Simulation summary

According to PBEsol, a single Ag adatom on Ti(0001) under 3% of biaxial tension has a nearest Ti neighbor distance in the transition-state geometry of the most favorable hop of 2.68 Å, a perpendicular height at the transition state for the most favourable hop, referenced to the clean surface's highest atom of 2.03 Å and a magnitude of the adatom's Hirshfeld spin moment at the transition state of the lowest-barrier hop of 0.02 μB.
According to rev-vdW-DF2, V/TiN(111) (Ti-terminated, clean), single adatom (remark: the program warned about an electronic state) has a nearest-neighbor Ti distance at the lowest-energy site of 2.59 Å, a z$_{ad}$ − z$_{top}$(clean) at the lowest-energy site of 1.97 Å, a net Bader charge at the lowest-energy adsorption site of -0.36 e and a magnitude of the Hirshfeld atomic spin population N↑ − N↓ of the adatom at the minimum-energy site of 2.67 μB.